Calculated properties

Crystal & Symmetry & Case & Method & Remark & Result \\
\hline
Ag2Au5Pd2 & C2/m, no. 12 & - & SOGGA & - & volume 16 Å³ per atom \\
Al2Ti & Pmmn, no. 59 & (010) surface, 9.4 Å film & LDA & - & density of states within about 0.2 eV of the Fermi level 0.831 states/eV per atom \\
Zn2AuMg & I4/mmm, no. 139 & (100) surface, 4.0 Å film & HSE06 & doubtful & density of states within about 0.2 eV of the Fermi level 0.275 states/eV per atom \\
half-Heusler ZnLiAs & F-43m, no. 216 & (110) surface, 12.5 Å film & rev-vdW-DF2 & - & electron affinity 3.5 eV \\
wolframite-type GaTaO4 & P2/c & H substituting for O (next to 2 Ga and 1 Ta), 1 in 16 & r2SCAN+D3(BJ)-ATM & - & net spin moment of the cell 1 μB \\
ordered ZrBr2.5Cl0.5 & Amm2, no. 38 & - & HSE06+D3(BJ) & - & computed widest gap near the Fermi level 1.450 eV; computed gap between filled and empty levels 0.960 eV \\
AlGaMgSe2Te2 & P1, no. 1 & - & LDA & - & computed widest gap near the Fermi level 1.545 eV; computed gap between filled and empty levels 1.545 eV \\
Co2Ni2GeSi3 & Pm & neutral Si vacancy (next to 4 Co, 2 Ge and 2 Ni), 32-atom cell, from the pure elements & r2SCAN & - & formation energy 3.0 eV \\
TaFeMn2O6 & R3, no. 146 & neutral Fe vacancy, 40-atom cell, from the pure elements & r2SCAN & - & formation energy 2.4 eV \\
SrCaRh2Ge2 & P4mm & - & PBEsol & - & density of states within about 0.4 eV of the Fermi level 0.563 states/eV per atom; shear modulus (Hill average) 35.27 GPa; Young's modulus (Hill average) 86.34 GPa; elastic constant C11 143.3 GPa; elastic constant C12 54.28 GPa; elastic constant C13 38.19 GPa \\
β-AlCo & - & substitutional In impurity at the Al site, 1 in 16 & r2SCAN & - & density of states within about 0.4 eV of the Fermi level 0.477 states/eV per atom \\
Nb2Cu & P4/nmm & (100) surface, 8.1 Å film & r2SCAN & - & work function 3.6 eV \\
Mo2V3ZrN6 & P3m1, no. 156 & substitutional Cr impurity at the Mo site (site 1 of 2), 25% Cr & r2SCAN & - & density of states within about 0.4 eV of the Fermi level 0.540 states/eV per atom \\
AlGa3Ba & I4mm, no. 107 & - & MACE-MPA-0 (machine-learned potential) & - & formation energy -0.4 eV per atom \\
AlCuAuMn & F-43m, no. 216 & - & PBEsol+DMFT & - & computed band gap 0.0 eV \\
Rb5KBr6 & Cm, no. 8 & - & r2SCAN & - & volume 41 Å³ per atom \\